Computed values

4H-SnSe2 [P63mc], at 300 K
functional: r2SCAN+rVV10
frequency below which heat is carried in 100 nm grains (50%): 67 cm-1
frequency below which heat is carried in 100 nm grains (90%): 126 cm-1